Relaxed structures from a DFT study of these cases:
- a bilayer of WSSe (Se-W-S from the bottom) on WSSe (S-W-Se from the bottom) in AbA BcB stacking; at -4% biaxial strain, sites lettered from the bottom, anions in capitals
- a bilayer of WSSe (Se-W-S from the bottom) on WSSe (S-W-Se from the bottom) midway between AbA BcB and AbA CaC stacking; at -4% biaxial strain, sites lettered from the bottom, anions in capitals
- a bilayer of WSSe (Se-W-S from the bottom) on WSSe (S-W-Se from the bottom) in AbA AbA stacking; at -4% biaxial strain, sites lettered from the bottom, anions in capitals
- a bilayer of WSSe (Se-W-S from the bottom) on WSSe (S-W-Se from the bottom) sliding from AbA BcB to AbA CaC stacking; at -4% biaxial strain, sites lettered from the bottom, anions in capitals
- a bilayer of WSSe (Se-W-S from the bottom) on WSSe (S-W-Se from the bottom) with its upper layer shifted 1/6 of the cell's long diagonal from AbA AbA stacking; at -4% biaxial strain, sites lettered from the bottom, anions in capitals
- a bilayer of WSSe (Se-W-S from the bottom) on WSSe (S-W-Se from the bottom) with its upper layer shifted 5/12 of the cell's long diagonal from AbA AbA stacking; at -4% biaxial strain, sites lettered from the bottom, anions in capitals

They can include metastable forms, forms that only their symmetry keeps from distorting, and reference structures, such as a clean host or a free molecule. Many lattices were held, and may come from another functional.

A free-standing sheet (2 S, 2 Se and 2 W atoms), relaxed in r2SCAN+rVV10:
6
Lattice="2.6909 -1.5536 0 2.6909 1.5536 0 0 0 24" pbc="T T F"
S 0 0 6.735
W 1.794 0 8.314
Se 0 0 10.065
Se 0 0 13.935
W 1.794 0 15.686
S 0 0 17.265

A free-standing sheet (2 S, 2 Se and 2 W atoms), relaxed in r2SCAN+rVV10 with the layers' lateral shift held:
6
Lattice="2.6909 -1.5536 0 2.6909 1.5536 0 0 0 24" pbc="T T F"
S 0.002 0 6.845
W 1.794 0 8.424
Se 5.38 0 10.175
Se 0.899 0 13.825
W 2.691 0 15.576
S 0.895 0 17.155

A free-standing sheet (2 S, 2 Se and 2 W atoms), relaxed in r2SCAN+rVV10:
6
Lattice="2.6909 -1.5536 0 2.6909 1.5536 0 0 0 24" pbc="T T F"
S 0 0 6.978
W 1.794 0 8.556
Se 0 0 10.308
Se 1.794 0 13.692
W 3.588 0 15.443
S 1.794 0 17.022

A free-standing sheet (2 S, 2 Se and 2 W atoms), relaxed in r2SCAN+rVV10 with the layers' lateral shift held:
6
Lattice="2.6909 -1.5536 0 2.6909 1.5536 0 0 0 24" pbc="T T F"
S 5.381 0 6.954
W 1.794 0 8.533
Se 0.001 0 10.284
Se 2.242 0 13.716
W 4.037 0 15.467
S 2.243 0 17.046

A free-standing sheet (2 S, 2 Se and 2 W atoms), relaxed in r2SCAN+rVV10 with the layers' lateral shift held:
6
Lattice="2.6909 -1.5536 0 2.6909 1.5536 0 0 0 24" pbc="T T F"
S 0 0 6.936
W 1.794 0 8.515
Se 0 0 10.267
Se 2.691 0 13.733
W 4.485 0 15.485
S 2.691 0 17.064

A free-standing sheet (1 S, 1 Se and 1 W atoms), relaxed in r2SCAN+rVV10:
3
Lattice="2.6909 -1.5536 0 2.6909 1.5536 0 0 0 24" pbc="T T F"
S 0 0 10.336
W 1.794 0 11.915
Se 0 0 13.664

A free-standing sheet (1 S, 1 Se and 1 W atoms), relaxed in r2SCAN+rVV10:
3
Lattice="2.6721 -1.5536 0 2.6721 1.5536 0 0 0 18" pbc="T T F"
S 5.343 0 7.331
W 1.783 0 8.914
Se 5.344 0 10.669

A free-standing sheet (1 S, 1 Se and 1 W atoms), relaxed in r2SCAN+rVV10:
3
Lattice="2.7098 -1.5536 0 2.7098 1.5536 0 0 0 18" pbc="T T F"
S 0.001 0 7.34
W 1.805 0 8.915
Se 0.001 0 10.66

A free-standing sheet (2 S, 2 Se and 2 W atoms), relaxed in rev-vdW-DF2:
6
Lattice="2.6883 -1.5521 0 2.6883 1.5521 0 0 0 24" pbc="T T F"
S 0 0 6.738
W 1.792 0 8.332
Se 0 0 10.105
Se 0 0 13.895
W 1.792 0 15.668
S 0 0 17.262

A free-standing sheet (2 S, 2 Se and 2 W atoms), relaxed in rev-vdW-DF2 with the layers' lateral shift held:
6
Lattice="2.6883 -1.5521 0 2.6883 1.5521 0 0 0 24" pbc="T T F"
S 0.002 0 6.841
W 1.792 0 8.435
Se 5.374 0 10.208
Se 0.898 0 13.792
W 2.688 0 15.565
S 0.894 0 17.159

A free-standing sheet (2 S, 2 Se and 2 W atoms), relaxed in rev-vdW-DF2:
6
Lattice="2.6883 -1.5521 0 2.6883 1.5521 0 0 0 24" pbc="T T F"
S 0 0 6.99
W 1.792 0 8.583
Se 0 0 10.357
Se 1.792 0 13.644
W 3.584 0 15.416
S 1.792 0 17.01

A free-standing sheet (2 S, 2 Se and 2 W atoms), relaxed in rev-vdW-DF2 with the layers' lateral shift held:
6
Lattice="2.6883 -1.5521 0 2.6883 1.5521 0 0 0 24" pbc="T T F"
S 5.376 0 6.961
W 1.792 0 8.555
Se 0.001 0 10.329
Se 2.24 0 13.672
W 4.033 0 15.445
S 2.241 0 17.039

A free-standing sheet (2 S, 2 Se and 2 W atoms), relaxed in rev-vdW-DF2 with the layers' lateral shift held:
6
Lattice="2.6883 -1.5521 0 2.6883 1.5521 0 0 0 24" pbc="T T F"
S 0 0 6.939
W 1.792 0 8.532
Se 0 0 10.306
Se 2.689 0 13.694
W 4.481 0 15.468
S 2.688 0 17.061

A free-standing sheet (1 S, 1 Se and 1 W atoms), relaxed in rev-vdW-DF2:
3
Lattice="2.6883 -1.5521 0 2.6883 1.5521 0 0 0 24" pbc="T T F"
S 0 0 10.318
W 1.792 0 11.912
Se 0 0 13.682

A free-standing sheet (1 S, 1 Se and 1 W atoms), relaxed in rev-vdW-DF2:
3
Lattice="2.6695 -1.5521 0 2.6695 1.5521 0 0 0 18" pbc="T T F"
S 5.338 0 7.313
W 1.781 0 8.912
Se 5.338 0 10.687

A free-standing sheet (1 S, 1 Se and 1 W atoms), relaxed in rev-vdW-DF2:
3
Lattice="2.7072 -1.5521 0 2.7072 1.5521 0 0 0 18" pbc="T T F"
S 0.001 0 7.322
W 1.803 0 8.912
Se 0.001 0 10.678

A free-standing sheet (2 S, 2 Se and 2 W atoms), relaxed in optB86b-vdW:
6
Lattice="2.6866 -1.5511 0 2.6866 1.5511 0 0 0 24" pbc="T T F"
S 0 0 6.733
W 1.791 0 8.328
Se 0 0 10.102
Se 0 0 13.898
W 1.791 0 15.672
S 0 0 17.267

A free-standing sheet (2 S, 2 Se and 2 W atoms), relaxed in optB86b-vdW with the layers' lateral shift held:
6
Lattice="2.6866 -1.5511 0 2.6866 1.5511 0 0 0 24" pbc="T T F"
S 0.002 0 6.835
W 1.791 0 8.429
Se 5.371 0 10.203
Se 0.898 0 13.797
W 2.686 0 15.57
S 0.894 0 17.165

A free-standing sheet (2 S, 2 Se and 2 W atoms), relaxed in optB86b-vdW:
6
Lattice="2.6866 -1.5511 0 2.6866 1.5511 0 0 0 24" pbc="T T F"
S 0 0 6.98
W 1.791 0 8.574
Se 0 0 10.349
Se 1.791 0 13.652
W 3.582 0 15.425
S 1.791 0 17.02

A free-standing sheet (2 S, 2 Se and 2 W atoms), relaxed in optB86b-vdW with the layers' lateral shift held:
6
Lattice="2.6866 -1.5511 0 2.6866 1.5511 0 0 0 24" pbc="T T F"
S 5.372 0 6.951
W 1.791 0 8.545
Se 0.001 0 10.32
Se 2.238 0 13.681
W 4.03 0 15.454
S 2.239 0 17.049

A free-standing sheet (2 S, 2 Se and 2 W atoms), relaxed in optB86b-vdW with the layers' lateral shift held:
6
Lattice="2.6866 -1.5511 0 2.6866 1.5511 0 0 0 24" pbc="T T F"
S 0 0 6.931
W 1.791 0 8.526
Se 0 0 10.3
Se 2.687 0 13.7
W 4.478 0 15.474
S 2.686 0 17.069

A free-standing sheet (1 S, 1 Se and 1 W atoms), relaxed in optB86b-vdW:
3
Lattice="2.6866 -1.5511 0 2.6866 1.5511 0 0 0 24" pbc="T T F"
S 0 0 10.317
W 1.791 0 11.912
Se 0 0 13.683

A free-standing sheet (1 S, 1 Se and 1 W atoms), relaxed in optB86b-vdW:
3
Lattice="2.6678 -1.5511 0 2.6678 1.5511 0 0 0 18" pbc="T T F"
S 5.335 0 7.313
W 1.78 0 8.912
Se 5.335 0 10.688

A free-standing sheet (1 S, 1 Se and 1 W atoms), relaxed in optB86b-vdW:
3
Lattice="2.7054 -1.5511 0 2.7054 1.5511 0 0 0 18" pbc="T T F"
S 0.001 0 7.321
W 1.802 0 8.912
Se 0.001 0 10.679

A free-standing sheet (2 S, 2 Se and 2 W atoms), relaxed in LDA:
6
Lattice="2.6529 -1.5316 0 2.6529 1.5316 0 0 0 24" pbc="T T F"
S 0 0 6.748
W 1.769 0 8.329
Se 0 0 10.087
Se 0 0 13.913
W 1.769 0 15.671
S 0 0 17.252

A free-standing sheet (2 S, 2 Se and 2 W atoms), relaxed in LDA with the layers' lateral shift held:
6
Lattice="2.6529 -1.5316 0 2.6529 1.5316 0 0 0 24" pbc="T T F"
S 0.002 0 6.871
W 1.769 0 8.452
Se 5.304 0 10.21
Se 0.886 0 13.79
W 2.653 0 15.548
S 0.883 0 17.129

A free-standing sheet (2 S, 2 Se and 2 W atoms), relaxed in LDA:
6
Lattice="2.6529 -1.5316 0 2.6529 1.5316 0 0 0 24" pbc="T T F"
S 0 0 7.054
W 1.769 0 8.635
Se 0 0 10.395
Se 1.769 0 13.606
W 3.537 0 15.364
S 1.769 0 16.946

A free-standing sheet (2 S, 2 Se and 2 W atoms), relaxed in LDA with the layers' lateral shift held:
6
Lattice="2.6529 -1.5316 0 2.6529 1.5316 0 0 0 24" pbc="T T F"
S 5.305 0 7.02
W 1.768 0 8.601
Se 0.001 0 10.361
Se 2.21 0 13.64
W 3.979 0 15.398
S 2.211 0 16.98

A free-standing sheet (2 S, 2 Se and 2 W atoms), relaxed in LDA with the layers' lateral shift held:
6
Lattice="2.6529 -1.5316 0 2.6529 1.5316 0 0 0 24" pbc="T T F"
S 0 0 6.995
W 1.768 0 8.576
Se 0.001 0 10.335
Se 2.653 0 13.665
W 4.421 0 15.424
S 2.652 0 17.005

A free-standing sheet (1 S, 1 Se and 1 W atoms), relaxed in LDA:
3
Lattice="2.6529 -1.5316 0 2.6529 1.5316 0 0 0 24" pbc="T T F"
S 0 0 10.331
W 1.769 0 11.912
Se 0 0 13.669

A free-standing sheet (1 S, 1 Se and 1 W atoms), relaxed in LDA:
3
Lattice="2.6343 -1.5316 0 2.6343 1.5316 0 0 0 18" pbc="T T F"
S 5.268 0 7.327
W 1.758 0 8.912
Se 5.268 0 10.673

A free-standing sheet (1 S, 1 Se and 1 W atoms), relaxed in LDA:
3
Lattice="2.6714 -1.5316 0 2.6714 1.5316 0 0 0 18" pbc="T T F"
S 0.001 0 7.336
W 1.779 0 8.912
Se 0.001 0 10.664

A free-standing sheet (2 S, 2 Se and 2 W atoms), relaxed in r2SCAN+rVV10 with the layers' lateral shift held:
6
Lattice="2.6909 -1.5536 0 2.6909 1.5536 0 0 0 24" pbc="T T F"
S 2.691 1.552 6.895
W 1.794 0 8.474
Se 2.691 -1.551 10.226
Se 2.691 0.386 13.774
W 4.485 0.389 15.526
S 2.691 0.39 17.105
